r2SCAN-L predicts that L21 Co2MnSi has a density of states within about 0.4 eV of the Fermi energy of 0.314 states/eV per atom, a spin polarisation near the Fermi level of 95.33 % and a largest atomic spin magnetic moment of 3.051 μB. In the lab, Co2MnSi (Fm-3m) shows an ordered moment of 3.6 μB (L21, for Mn).
MACE-MPA-0 (machine-learned potential) predicts that W4Bi2AgNaO16 (Cm) has a maximum zone-centre phonon frequency ω_max of the modelled cell of 855.9 1/cm and an alloy formation enthalpy from the C2/m parent compounds AgBiW2O8 and NaBiW2O8 of -0.127 meV atom⁻¹.